Formula, Space group, Case, Method, Result
Bi1 In4 S3, #139, pressurized to 1.5 GPa, DFT-PBEsol, density of states within about 0.2 eV of the Fermi level 0.359 states/eV per atom
Ba2CdSeO6, Fm-3m, -, PET-OMat-S (machine-learned potential), longitudinal speed of sound in a polycrystal 5.328 km/s; transverse speed of sound in a polycrystal 2.933 km/s; elastic Debye temperature 401.1 K